Computed values

| formula | symmetry | system | experiment | functional | remark | γ_surf [J m⁻²] |
|---|---|---|---|---|---|---|
| GeS2 | P3221 | (10-11) facet, 8.0 Å film | - | DFT (r2SCAN) | doubtful: it includes the strain energy of another functional's geometry | 0.47 |
| gallium aluminum phosphide (GaAl2P3) | P3m1 | (11-20) facet, 5.8 Å film | - | PET-OMat-S (machine-learned potential) | - | 0.89 |
| BPS4 | I-4 | (100) facet, 13.2 Å film | - | SevenNet-0+D3(BJ) (machine-learned potential) | - | 0.57 |
| intermetallic GaSn | I-4m2 | (100) facet, 11.1 Å film | - | DFT (PBE) | - | 0.30 |
| AgSbTe2 | R-3m | (11-20) surface, 4.4 Å film | - | DFT (PBE) | - | 0.17 |
| theta-Al2O3 | - | (001) facet, 5.5 Å film | Al2O3 (phase not stated): mean surface energy = 0.905 J/m² (face) | DFT (PBE) | doubtful: it includes the strain energy of another functional's geometry | 1.00 |
| SiGe2N4 | P21/m | (010) facet, 7.6 Å film | - | DFT (PBEsol) | - | 2.36 |
| tantalum tungsten silicide (TaWSi4) | C2/m | (100) facet, 8.0 Å film | - | DFT (PBEsol) | - | 2.42 |